{"compound": "beta-Si₃N₄", "system": "C substitutional on N paired with interstitial O (C_N–Oᵢ), charge +2, spin 1/2, on the N site with 3 Si at a mean 1.73 Å, about C1 symmetry, nucleus: C with 1 O at 1.38 Å, 1 N at 1.46 Å and 1 Si at 1.85 Å, part of the defect and with the most spin", "method": "HSE06", "smallest-magnitude principal component of the carbon-13 HFC tensor [MHz]": 43.7, "¹³C hyperfine tensor eigenvalue with the second-largest absolute value [MHz]": 44.3, "largest-magnitude principal value of the ¹³C hyperfine tensor [MHz]": 275, "core-polarization contribution to the ¹³C isotropic hyperfine coupling constant [MHz]": -89.2}